## La2Y4Sn3O2 (I4/mmm, No. 139)
r²SCAN results
magnetic moment on the lanthanum atom: 0.09 μB
magnetic moment on the yttrium atom: 0.03 μB

## CoIn (P6/mmm, No. 191)
r²SCAN results
remark: metallic, and in good metals electrons carry most of the heat
B/G ratio: 2.16
speed of longitudinal sound waves: 4.49 km s⁻¹
transverse sound velocity: 2.40 km s⁻¹
average speed of sound: 2.69 km s⁻¹
Debye temperature θD: 306 K
κ_min: 0.76 W/mK

## Rb2SrRu2O7 (I4/mmm, No. 139)
r²SCAN results
Ru–O nearest-neighbor distance: 1.84 Å
Sr–O nearest-neighbor distance: 2.71 Å
Rb–O nearest-neighbor distance: 2.79 Å

## CaLa2MgRu (P4/mmm)
r²SCAN results
n(La 5d) per atom summed over filled states: 2.4
occupied La 5d band centre relative to EF: -1.63 eV
n(La 4f) per atom summed over filled states: 0.2
occupied La 4f band centre relative to EF: -1.44 eV
n(Ru 4d) per atom summed over filled states: 7.5
occupied Ru 4d band centre relative to EF: -2.19 eV

## ordered TlMg0.5Hg0.5Cl3 (P2_1/c, No. 14)
r²SCAN+rVV10 results
Mg–Cl nearest-neighbor distance: 2.49 Å
Hg–Cl nearest-neighbor distance: 2.63 Å
Tl–Cl nearest-neighbor distance: 3.19 Å

## HfIrPtZn (F-43m, No. 216)
r²SCAN results
volume-specific absorption cross-section σ_abs/V of a small sphere in H₂O (400–700 nm): 18 μm²/μm³
volume-specific absorption cross-section σ_abs/V of a small sphere in H₂O (700–1350 nm): 6.1 μm²/μm³

## V4AlSn (Cmmm, No. 65)
r²SCAN results
n(Sn 5p) per atom summed over filled states: 3.0
occupied Sn 5p band centre relative to EF: -3.45 eV

## Rb2HgSe2 (Ibam, No. 72)
r²SCAN+rVV10 results
electric field gradient Vzz at Rb: 2.86 ×10²¹ V/m²
quadrupole asymmetry parameter for rubidium: 0.84
size of the Rb NMR quadrupolar coupling CQ: 9.22 MHz
highest pure quadrupole resonance frequency of rubidium: 5.13 MHz
electric field gradient Vzz at Se: -22.0 ×10²¹ V/m²
quadrupole asymmetry parameter for selenium: 0.02

## La4Mg (I4/m, No. 87)
r²SCAN results
E_f: -0.03 eV atom⁻¹

## CaHf2Zr3N6 (C2/m, No. 12)
r²SCAN results
n(Hf 5d) per atom summed over filled states: 2.3
occupied Hf 5d band centre relative to EF: -4.69 eV
n(Zr 4d) per atom summed over filled states: 2.4
occupied Zr 4d band centre relative to EF: -4.17 eV
n(N 2p) per atom summed over filled states: 4.2
occupied N 2p band centre relative to EF: -4.97 eV

## Ba2SrSn2Sb4 (C2/m)
r²SCAN+rVV10 results
CIE L*: 71
a* (CIELAB colour): 2
b* value: -4
colour coordinate C* (CIELAB): 5

## FeF2 (Pbca)
r²SCAN+U results
calculated electronic band gap: 2.97 eV

## Cs2Cu3HfF12 (R-3m, No. 166)
r²SCAN+U results
avg. Bader charge (Cs): 0.95 e
avg. Bader charge (Cu): 1.45 e
avg. Bader charge (Hf): 2.89 e
avg. Bader charge (F): -0.76 e

## SrCoGa2 (Cmcm, No. 63)
r²SCAN + SOC results
orbital magnetic moment of cobalt with spins along c: 0.097 μB
orbital moment per Co atom (M ∥ a): 0.082 μB

## ScTa2Ru5B2 (Cmmm, No. 65)
r²SCAN results
real part of the relative permittivity at 633 nm: 23
imaginary part of the dielectric function at 633 nm: 27

## RbSmP4O12 (C2/c, No. 15)
r²SCAN results
average Bader volume per Rb atom: 26.7 Å3
average Bader volume per Sm atom: 14.8 Å3
average Bader volume per P atom: 2.9 Å3
average Bader volume per O atom: 16.2 Å3

## CuBi2 (C2/m, No. 12)
r²SCAN+rVV10 results
worst-axis resistivity scaling figure of merit ρ0 × λ: 20.4 ×10⁻¹⁶ Ω m²

## Rb2LiYCl6 (P2_1/c, No. 14)
r²SCAN+rVV10 results
volume per atom: 26.9 Å³ per atom

## La4MgZn2Ga (R-3m, No. 166)
r²SCAN results
electric field gradient Vzz at Mg: -0.25 ×10²¹ V/m²
quadrupole asymmetry parameter for magnesium: 0.00
size of the Mg NMR quadrupolar coupling CQ: 1.19 MHz
highest pure quadrupole resonance frequency of magnesium: 0.357 MHz
electric field gradient Vzz at Zn: 0.38 ×10²¹ V/m²
quadrupole asymmetry parameter for zinc: 0.00

## CeEuAgSi3 (Fmmm, No. 69)
r²SCAN results
n(Eu 4f) per atom summed over filled states: 6.8
occupied Eu 4f band centre relative to EF: -0.34 eV
n(Ag 4d) per atom summed over filled states: 9.7
occupied Ag 4d band centre relative to EF: -5.89 eV
n(Si 3p) per atom summed over filled states: 2.9
occupied Si 3p band centre relative to EF: -3.26 eV

## Pr3MoO7 (P2_12_12_1, No. 19)
r²SCAN+U results
E_f: -3.23 eV atom⁻¹

## MnRuRh4 (P4/mmm, No. 123)
r²SCAN results
size of the Ru NMR quadrupolar coupling CQ: 13.4 MHz
highest pure quadrupole resonance frequency of ruthenium: 4.03 MHz

## U3ZrC4 (P2/c)
r²SCAN results
net magnetization: 0.00 μB/atom

## CsCuInCl6 (C2)
r²SCAN+rVV10 results
magnetisation μ0M: 0.042 T

## Ni4Pt5 (I4/mmm, No. 139)
r²SCAN results
worst-axis resistivity scaling figure of merit ρ0 × λ: 7.26 ×10⁻¹⁶ Ω m²
spin polarization P of the electric current: 31 %

## HfTiInN (P-3m1)
r²SCAN results
DOS at EF with SOC: 0.41 per eV per atom

## La8Ir3Te4Se (R-3m, No. 166)
r²SCAN+rVV10 results
n(Te 5s) per atom summed over filled states: 1.6
occupied Te 5s band centre relative to EF: -11.54 eV
n(Te 5p) per atom summed over filled states: 4.5
occupied Te 5p band centre relative to EF: -3.21 eV
n(Se 4p) per atom summed over filled states: 4.5
occupied Se 4p band centre relative to EF: -4.28 eV

## CaLa3Ni8 (R3m, No. 160)
r²SCAN results
n(La 5d) per atom summed over filled states: 2.7
occupied La 5d band centre relative to EF: -2.71 eV
n(La 4f) per atom summed over filled states: 0.3
occupied La 4f band centre relative to EF: -1.86 eV
n(Ni 3d) per atom summed over filled states: 8.9
occupied Ni 3d band centre relative to EF: -1.83 eV

## SrPdPt3B (P6/mmm)
r²SCAN results
worst-axis resistivity scaling figure of merit ρ0 × λ: 17.9 ×10⁻¹⁶ Ω m²

## NiIr2 (I4/mmm, No. 139)
r²SCAN results
CIE L*: 88
a* (CIELAB colour): 3
b* value: 1
colour coordinate C* (CIELAB): 3

## Yb2FeAl3 (R-3m)
r²SCAN results
average interband ε₂ between 800 and 2500 nm: 45

## Ru5GaGe4 (P4/mmm)
r²SCAN results
D(EF): 0.22 per eV per atom